Simulation summary

Within DD-RSH-CAM, Ca<sub>Ge</sub> in Ge-I (remark: an unsure finite-size correction; spin-orbit coupling matters here, and is left out; may be too deep; a charge may not be stable; not converged with the cell's size; a less sure level; this method missed its lab check) is found to have a transition level above valence band (0/-1) of 0.07 eV and a transition level below conduction band (0/-1) of 0.64 eV.
scission of surface-bound CHCCHCHCCHC into surface-bound CCHCHCCHC and CH on Ru(10-11) was studied in harmonic transition-state theory on r2SCAN+rVV10//rev-vdW-DF2 (remark: the same calculation in rev-vdW-DF2 missed its lab check on barriers; no saddle, as the path falls straight to the products), where its log10 of the forward rate constant in s⁻¹ (200 °C) equals 10.9, its log10 of the forward rate constant in s⁻¹ (300 °C) equals 11.2, its log10 of the forward rate constant in s⁻¹ (400 °C) equals 11.4 and its log10 of the backward rate constant in s⁻¹ (300 °C, per site at unit coverages) equals -1.5.
Within HSE06 on r2SCAN geometries, an O atom (bonded to 1 In and 3 Zn at 1.89 to 2.20 Å) in amorphous In-Zn oxide (In:Zn = 1:2) (defect-free, quenched sample 2) (remark: such values missed their lab check; a learned potential made the glass) is found to have a quadrupole coupling C_Q of ¹⁷O of -2.34 MHz.
Within hybrid DFT (HSE06), near-interfacial V_O in an amorphous Al<sub>2</sub>O<sub>3</sub>/InGa<sub>3</sub>Zn<sub>2</sub>O<sub>8</sub> bilayer, both layers amorphous (3.2 Å into the amorphous Al2O3 from interface 1, at a site bonded to 4 Al) (remark: one site in one model) is found to have a net spin moment (charge state +2) of 0.00 μB and a shortest distance across the vacancy, Al-Al (charge state +2) of 3.25 Å.
The reaction [C4H9O3P]H* + Hf(NMe2)4 → [C4H9O3P]Hf(NMe2)3* + HNMe2 (Hf(NMe2)4 = tetrakis(dimethylamido)hafnium) at a full inhibitor layer of butylphosphonic acid (bound by BuPO3H2 + OH* → PC4H10O3* + H2O; 3.4 per nm²) on amorphous SiO<sub>2</sub> surface with an OH density of 4.1 nm⁻² (1.45 nm² cell, gas at 10 Pa) was studied in transition-state theory on ωB97M-V//r2SCAN+rVV10 (remark: not checked against measurements; from a constrained structure, not a true saddle; one patch of a glass that a learned potential made; the slab has a lower form; the top may be a constrained point on the way into the layer; with estimated vibrations), where its Arrhenius activation energy of the reaction from the adsorbed state (250 °C) equals 0.11 eV, its log10 of the rate constant of the reaction from the adsorbed state in s⁻¹ (250 °C) equals 9.3 and its log10 of the reaction probability per collision (250 °C) equals -3.4.
Within r2SCAN+rVV10, antipolar Hf<sub>0.5</sub>Zr<sub>0.5</sub>O<sub>2</sub> (orthorhombic, Pbca, No. 61) with cation-site occupancies of 12.5% Al and 6.25% Ce and a compensating O-site vacancy fraction of 3.12% (stress-free, one quasi-random Hf13Zr13Al4Ce2O62 cell) is found to have a volume per cation site of 32.94 Å³.
Cu<sub>4</sub>KS<sub>3</sub> (P4/mmm, tetragonal) (r2SCAN structure) was studied in LAK, where its mean Fermi velocity equals 2.77 ×10⁵ m/s.
Within LAK on r2SCAN geometries, a Zn atom (bonded to 4 O at 1.91 to 2.06 Å) in a-InGaZnO<sub>4</sub> (low density, 5.53 g/cc) (defect-free, quenched sample 4) (remark: such values missed their lab check; a learned potential made the glass) is found to have a quadrupole coupling C_Q of ⁶⁷Zn of -9.3 MHz.
Within PBEsol ΔSCF on HSE06 geometries, an O atom (bonded to 2 Si at 1.60 to 1.61 Å with an angle of 166°; 2.5 Å from the defect's centre; 0.4 Å into the amorphous SiO2 from the interface) at interstitial O (charge 0; 0.3 Å into the Si0.75Ge0.25 from the interface) in a stack of film of SiO<sub>2</sub> on (110) Si<sub>0.75</sub>Ge<sub>0.25</sub> fully strained to Si (remark: atoms' shifts narrowly missed their lab check; one small model of the interface) is found to have a core-level O 1s binding-energy shift (relative to the same atom without the defect) of 0.18 eV, an initial-state part of the O 1s shift (relative to the same atom without the defect) of -0.03 eV and a final-state (screening) part of the O 1s shift (relative to the same atom without the defect) of 0.21 eV.
Within scalar-relativistic r2SCAN, a pair of neutral Ba and Hf atoms in vacuum (lowest electronic state found) is found to have a highest occupied orbital energy (0.9 Å apart) of -3.95 eV, a highest occupied orbital energy (1 Å apart) of -3.82 eV, a highest occupied orbital energy (1.1 Å apart) of -3.76 eV, a highest occupied orbital energy (1.2 Å apart) of -3.84 eV, a highest occupied orbital energy (1.3 Å apart) of -3.73 eV and a highest occupied orbital energy (1.4 Å apart) of -3.70 eV.
Within optB88-vdW//r2SCAN+rVV10, the reaction Hf(MeCp)2Me(OMe) → Hf(MeCp)2Me* + OMe* (Hf(MeCp)2Me(OMe) = methoxo(methyl)bis(methylcyclopentadienyl)hafnium) on bare Mo(110) (1.12 nm² cell) (remark: r2SCAN+rVV10 missed its lab check on barriers; a higher saddle may lie on the way; crowded by its periodic images; the adsorbed molecule has a nearly broken bond) is found to have an activation barrier (from the adsorbed state) of 0.71 eV.
Within PBE0-D3(BJ), the gas-phase reaction Co(MeCp)(C2H4)2 + H2 → CoH(C2H4)2 + MeCpH is found to have a magnitude of the transition state's imaginary frequency of 1009 cm-1, a H-H distance in the transition state (breaking bond) of 1.131 Å, a Co-C distance in the transition state (breaking bond) of 2.236 Å, a C-H distance in the transition state (forming bond) of 1.423 Å and a Co-H distance in the transition state (forming bond) of 1.539 Å.
An O atom (bonded to 3 In and 1 Ga; 3.89 Å from the defect) at interstitial H (charge -1; as a hydroxyl; nearest metals Ga at 2.7 Å, In at 2.7 Å, In at 2.8 Å, In at 2.9 Å and In at 3.1 Å) in amorphous multicomponent oxide with In, Ga and Zn cations in a mole ratio of 2:2:1 was studied in LAK on r2SCAN geometries (remark: such values missed their lab check; a learned potential made the glass; metals trap two of the electrons, and in HSE06 such forms are almost never as stable as charge +1), where its quadrupole coupling C_Q of ¹⁷O equals -2.53 MHz.
Within RPBE//r2SCAN+rVV10, the reaction RuCp2 → C10H9Ru* + H* (dissociative adsorption) on clean platinum (111) surface (1.07 nm² cell) (remark: r2SCAN+rVV10 missed its lab check on barriers; a barrierless path may exist; a higher saddle may lie on the way; a lower path may exist; its electronic state is in doubt; the saddle covers only a later part of the step) is found to have an activation barrier (from the start of the path) of 0.74 eV, a transition-state energy (relative to the separated reactants) of 0.97 eV, a reverse barrier of 0.24 eV and an overall barrier (largest rise from any state to a later one) of 0.97 eV.
C on Be's site in wurtzite BeO (P63mc) was studied in DD-RSH-CAM (remark: a charge may not be stable; the host's gap may be too wide), where its transition level above valence band (-1/-2) equals 7.21 eV and its transition level below conduction band (-1/-2) equals 4.47 eV.
Within scalar-relativistic LDA, an isolated pair of neutral Br and La atoms (lowest electronic state found, head-on collision, by centre-of-mass energy) (remark: not checked against measurements) is found to have a distance of closest approach (at 1 eV) of 1.933 Å, a distance of closest approach (at 3 eV) of 1.874 Å, a distance of closest approach (at 10 eV) of 1.731 Å, a distance of closest approach (at 30 eV) of 1.518 Å, a distance of closest approach (at 100 eV) of 1.220 Å and a distance of closest approach (at 300 eV) of 0.939 Å.